DFT results

vdW-DF3-opt2 run on Nb5Ru3 (space group P4/mmm), neutral Nb-on-Ru antisite (site 2 of 2), 32-atom cell, Ru-rich (remark: doubtful: it includes the strain energy of another functional's geometry) finished: energy of formation = -0.35 eV